With r2SCAN, we obtain for the (111) surface of Cs2B12H12 in Fm-3 (ending in 3 H over Cs, from the bulk band edges) an E_vac − E_VBM of 6.83 eV. Calculations on BaMg2Sb2 in P-3m1, No. 164 with r²SCAN+rVV10 yield a minimum Mg–Sb interatomic distance of 2.89 Å and a minimum Ba–Sb interatomic distance of 3.52 Å. Calculations on the point defect Ti_Ta in gamma-Ba4Ta2O9 in P63/m, No. 176 with r²SCAN with HSE06 band edges yield an unpaired-spin count for q = +1 of 0.00, an unpaired-spin count for q = 0 of 1 and an unpaired-spin count for q = -1 of 0.00. With HSE06, we obtain for the point defect Cr_Li in octalithium plumbate (Li8PbO6) in R-3, No. 148 a (+4/+3) defect level above the top of the valence band of 0.13 eV, a (+4/+3) defect level below the bottom of the conduction band of 3.96 eV, a (+3/+2) defect level above the top of the valence band of 2.47 eV, a (+3/+2) defect level below the bottom of the conduction band of 1.62 eV, a (+2/+1) defect level above the top of the valence band of 2.59 eV and a (+2/+1) defect level below the bottom of the conduction band of 1.49 eV.